Compound	Case	Functional	Remark	Result
silicon cluster Si(SiH3)F2-H: Si-H cleavage by aqueous OH⁻ with N(CH3)4⁺	3 further explicit waters, etchant at 1 mol/L, its parts already together, associative path	LC-ωPBE-D3(BJ)/SMD//B3LYP-D4	this method missed its lab check; no saddle was found, so a constrained structure stands in for it	free energy of TS1 (Si–O formation with H transfer) relative to the isolated reactants at 25 °C 31.5 kJ/mol
Ti–O bond cleavage in Ti(OH)3-OTi(OH)3 (a cluster model of TiO2) by Cl⁻ in aqueous solution	3 further explicit waters, etchant at 1 mol/L, a path on which the metal first binds the new group	r2SCAN-D4/SMD//B3LYP-D4	this method missed its lab check; includes the metal's uptake of water; the metal may hold too few waters; forms with a further bridge, which can be much lower, were left out	G(TS1) − G(separated reactants) for Ti–Cl formation at 25 °C 52.8 kJ/mol; ΔG‡(TS2) with respect to the separated reactants for Ti–O bond scission at 25 °C 36.8 kJ/mol; Gibbs free energy change from the separated reactants to the product complex at 25 °C 39.3 kJ/mol
neutral hydrolysis of the Si-O bond of Si(CH2OH)(OH)2-OSiH3 in water (cluster model of a low-k film or silane monolayer)	3 further explicit waters, in pure water, associative path	PBE0-D3(BJ)/SMD//B3LYP-D4	this method missed its lab check; in ωB97M-V/SMD it lies below a neighboring minimum, so is no barrier from that side	free energy of TS1 with respect to the isolated reactants at 25 °C (Si–O formation with 2 H transfers) 69.7 kJ/mol; free energy of the second transition state (Si–O bond breaking and hydrogen transfer) with respect to the isolated reactants at 25 °C 73.1 kJ/mol
HF2⁻-induced cleavage of the Si-C bond of SiF3-CF3 in water (cluster model of an as-deposited or plasma-treated low-k film)	3 further explicit waters, etchant at 1 mol/L, associative path	ωB97M-V/SMD//B3LYP-D4	this method missed its lab check; no saddle was found, so a constrained structure stands in for it	G(TS1) − G(separated reactants) for Si–F formation at 25 °C 28.8 kJ/mol
Zr–O bond cleavage in Zr(OH)2F-OZr(OH)3 (a cluster model of ZrO2) by F⁻ in aqueous solution	3 further explicit waters, etchant at 1 mol/L, a path on which the metal first binds the new group	PBE0-D3(BJ)/SMD//B3LYP-D4	this method missed its lab check; includes the metal's uptake of water; the metal may hold too few waters; forms with a further bridge, which can be much lower, were left out	G(TS1) − G(separated reactants) for Zr–F formation at 25 °C -22.9 kJ/mol
the aqueous cleavage of the Si-N bond of SiF3-NHCH3 (a cluster model of SiCN) by HF2⁻	3 further explicit waters, etchant at 1 mol/L, associative path	PBE0-D3(BJ)/SMD//B3LYP-D4	this method missed its lab check; no saddle was found, so a constrained structure stands in for it; in ωB97M-V/SMD it lies below a neighboring minimum, so is no barrier from that side	G(TS1) − G(separated reactants) for Si–F formation at 25 °C 27.4 kJ/mol
Ti–N bond scission in TiF3-NH2 (oxidized Ti nitride surface cluster) by aqueous HF in the presence of H3O⁺	3 further explicit waters, etchant at 1 mol/L, its parts already together, a path on which the metal first binds the new group	PBE0-D3(BJ)/SMD//B3LYP-D4	this method missed its lab check; includes the metal's uptake of water; the metal may hold too few waters	free energy of TS1 (Ti–F formation with H transfer) relative to the isolated reactants at 25 °C -42.2 kJ/mol
the aqueous cleavage of the Si-H bond of SiF3-H by F⁻ with NH4⁺	3 further explicit waters, etchant at 1 mol/L, its parts already together, associative path	LC-ωPBE-D3(BJ)/SMD//B3LYP-D4	this method missed its lab check; no saddle was found, so a constrained structure stands in for it; in ωB97M-V/SMD it lies below a neighboring minimum, so is no barrier from that side	G(TS1) − G(separated reactants) for Si–F formation at 25 °C 28.6 kJ/mol